Computed values

| Compound | Symmetry | Theory | Remark | Shear modulus (Hill average) [GPa] | Young's modulus (Hill average) [GPa] | Highest zone-centre vibration of the computed cell [cm⁻¹] | Energy of mixing from ZnSe and ZnTe in the I4/m structure [meV/atom] |
|---|---|---|---|---|---|---|---|
| Zn4Te3Se | Cm | MACE-MPA-0 (machine-learned potential) | doubtful: this method may have relaxed the cell to another structure than the given one | 8.56 | 21.19 | 215.0 | 5.492 |